Simulation summary

* RhB [P-6m2], (11-20) surface: r²SCAN+rVV10 work function 4.9 eV
* (100)-oriented SrNiSi surface [Pnma], ISPIN = 1: DFT-r2SCAN surface formation energy 0.9 J/m²